Calculated properties

Compound & System & Functional & Remark & Thermodynamic energy threshold E$_{thr}$ at 0 K [eV] \\
\hline
gas-phase dissociative electron attachment e⁻ + Sc(tBu)Cl2 → Sc(tBu)Cl + Cl⁻ & - & PBE0-D3(BJ)//ωB97X-D3(BJ) & not checked against measurements & 1.78 \\
gas-phase dissociative ionization e⁻ + MnCp(CO)2(PH3) → Mn(CO)2(PH3)⁺ + Cp + 2 e⁻ & - & B2GP-PLYP-D3(BJ)//ωB97X-D3(BJ) & not checked against measurements; the double hybrid and the other functionals disagree & 11.96 \\
gas-phase dissociative ionization e⁻ + TaCl4(Me-amd) → TaCl3(Me-amd)⁺ + Cl + 2 e⁻ & Me-amd: N,N'-dimethylacetamidinato & B2GP-PLYP-D3(BJ)//ωB97X-D3(BJ) & not checked against measurements & 9.84 \\
gas-phase dissociative ionization e⁻ + NiCl2(NHMe2) → NiCl2⁺ + HNMe2 + 2 e⁻ & - & CCSD(T)//ωB97X-D3(BJ) & not checked against measurements; a ground state's spin is unsure & 13.14 \\
the gas-phase dissociative ionization e⁻ + VHEt3 → VHEt2 + C2H5⁺ + 2 e⁻ & - & B2GP-PLYP-D3(BJ)//ωB97X-D3(BJ) & not checked against measurements & 10.03 \\
the gas-phase dissociative ionization e⁻ + SnH2(NMe2)2 → SnH2(NMe2) + NMe2⁺ (rearranged) + 2 e⁻ & - & r2SCAN-D4//ωB97X-D3(BJ) & not checked against measurements & 8.08 \\
gas-phase ion-pair formation e⁻ + Ti(NHtBu)(OMe)3 → Ti(OMe)3⁻ + NHtBu⁺ (rearranged) + e⁻ & - & PBE0-D3(BJ)//ωB97X-D3(BJ) & not checked against measurements & 8.20 \\
gas-phase dissociative electron attachment e⁻ + Ge(Me-amd)2 → Ge(Me-amd) + Me-amd⁻ & Me-amd: N,N'-dimethylacetamidinato & PBE0-D3(BJ)//ωB97X-D3(BJ) & not checked against measurements & 1.36 \\
gas-phase dissociative ionization e⁻ + AlCl(NMe2)2 → Al(NMe2)2⁺ + Cl + 2 e⁻ & - & CCSD(T)//ωB97X-D3(BJ) & not checked against measurements & 11.51 \\
BCl(NiPr$_2$)⁺ formation from gas-phase BCl$_2$(NiPr$_2$) (e⁻ + BCl$_2$(NiPr$_2$) → BCl(NiPr$_2$)⁺ + Cl + 2e⁻) & - & B2GP-PLYP-D3(BJ)//ωB97X-D3(BJ) & not checked against measurements & 10.84 \\
gas-phase dissociative ionization e⁻ + Nb(O)HEt2 → NbHEt2⁺ + O + 2 e⁻ & - & PBE0-D3(BJ)//ωB97X-D3(BJ) & not checked against measurements & 13.73 \\
gas-phase dissociative electron attachment e⁻ + MoEtCl4 → MoCl4 + C2H5⁻ & - & CCSD(T)//ωB97X-D3(BJ) & not checked against measurements; some of this molecule's thresholds have a large triples correction & 1.30 \\
gas-phase ion-pair formation e⁻ + Ni(CO)2(NCMe) → Ni(CO)2⁻ + MeCN⁺ + e⁻ & NCMe: acetonitrile & r2SCAN-D4//ωB97X-D3(BJ) & not checked against measurements; the double hybrid and the other functionals disagree & 12.19 \\
gas-phase dissociative ionization e⁻ + YCl2(NHtBu) → YCl2⁺ + NHtBu + 2 e⁻ & - & CCSD(T)//ωB97X-D3(BJ) & not checked against measurements & 10.83 \\
gas-phase dissociative electron attachment e⁻ + Sc(NH2)(OEt)2 → Sc(OEt)2 + NH2⁻ & - & r2SCAN-D4//ωB97X-D3(BJ) & not checked against measurements & 3.53 \\
gas-phase dissociative electron attachment e⁻ + ZrF4(NCMe) → ZrF3(NCMe) + F⁻ & NCMe: acetonitrile & B2GP-PLYP-D3(BJ)//ωB97X-D3(BJ) & not checked against measurements & 3.05 \\
gas-phase dissociative electron attachment e⁻ + PdCpF → PdCp + F⁻ & - & CCSD(T)//ωB97X-D3(BJ) & not checked against measurements; a ground state's spin is unsure; a structure keeps a stray imaginary mode & 0.45 \\
the gas-phase ion-pair formation e⁻ + YCl2(NHtBu) → YCl2⁻ + NHtBu⁺ (rearranged) + e⁻ & - & ωB97M-V//ωB97X-D3(BJ) & not checked against measurements & 7.47 \\
gas-phase dissociative ionization e⁻ + Zr(OMe)4(PH3) → Zr(OMe)3(PH3) + OCH3⁺ (rearranged) + 2 e⁻ & - & ωB97M-V//ωB97X-D3(BJ) & not checked against measurements & 11.94 \\
the gas-phase ion-pair formation e⁻ + SiF2(NHtBu) → SiF(NHtBu)⁺ + F⁻ + e⁻ & - & CCSD(T)//ωB97X-D3(BJ) & not checked against measurements & 9.92 \\
the gas-phase dissociative electron attachment e⁻ + Ir(iPr-amd)(C2H4) → Ir(iPr-amd)⁻ (rearranged) + C2H4 & iPr-amd: N,N'-diisopropylacetamidinato & B2GP-PLYP-D3(BJ)//ωB97X-D3(BJ) & not checked against measurements; includes a large, rough spin-orbit shift; a ground state's spin is unsure; spin-contaminated & 2.10 \\
gas-phase dissociative electron attachment e⁻ + Sc(OH)(OEt)2 → Sc(OEt)2⁻ + OH & - & PBE0-D3(BJ)//ωB97X-D3(BJ) & not checked against measurements & 4.64 \\
gas-phase dissociative electron attachment e⁻ + ScH(NMe2)2 → ScH(NMe2)⁻ + NMe2 & - & B2GP-PLYP-D3(BJ)//ωB97X-D3(BJ) & not checked against measurements & 3.33 \\
gas-phase dissociative electron attachment e⁻ + TiCl3(Me-amd) → TiCl2(Me-amd)⁻ + Cl & Me-amd: N,N'-dimethylacetamidinato & PBE0-D3(BJ)//ωB97X-D3(BJ) & not checked against measurements & 2.62 \\
gas-phase dissociative electron attachment e⁻ + NbO(OH)(OiPr)2 → NbO(OiPr)2 + OH⁻ & - & B2GP-PLYP-D3(BJ)//ωB97X-D3(BJ) & not checked against measurements & 3.42 \\
gas-phase ion-pair formation e⁻ + BMe2(acac) → BMe(acac)⁺ + CH3⁻ + e⁻ & acac: acetylacetonato & B2GP-PLYP-D3(BJ)//ωB97X-D3(BJ) & not checked against measurements & 8.03 \\
gas-phase dissociative electron attachment e⁻ + CoCp(N2) → CoCp⁻ + N2 & - & CCSD(T)//ωB97X-D3(BJ) & not checked against measurements; some of this molecule's thresholds have a large triples correction; a structure keeps a stray imaginary mode & 0.29 \\
gas-phase ion-pair formation e⁻ + Se(NHMe)(NEtMe) → Se(NHMe)⁻ + NEtMe⁺ (rearranged) + e⁻ & - & B2GP-PLYP-D3(BJ)//ωB97X-D3(BJ) & not checked against measurements & 5.70 \\
gas-phase dissociative ionization e⁻ + NbCl$_5$(thf) → NbCl$_5$ + THF⁺ + 2 e⁻ & thf: tetrahydrofuran & ωB97M-V//ωB97X-D3(BJ) & not checked against measurements & 10.23 \\
the gas-phase dissociative electron attachment e⁻ + MoO2(NEtMe) → MoO2 + NEtMe⁻ & - & CCSD(T)//ωB97X-D3(BJ) & not checked against measurements; some of this molecule's thresholds have a large triples correction & 3.43 \\
gas-phase dissociative ionization e⁻ + SeH(NMe2) → SeH + NMe2⁺ (rearranged) + 2 e⁻ & - & PBE0-D3(BJ)//ωB97X-D3(BJ) & not checked against measurements & 7.84 \\
gas-phase dissociative ionization e⁻ + AsMe2(NEt2) → AsMe(NEt2) + CH3⁺ + 2 e⁻ & - & PBE0-D3(BJ)//ωB97X-D3(BJ) & not checked against measurements & 12.49 \\